First-principles data

[r2SCAN meta-GGA] ordered Cd0.5Zn0.5SiP2 (I-4, #82): rms displacement at 298 K (P, c) = 0.083 Å, rms displacement at 298 K (P, perpendicular to c) = 0.081 Å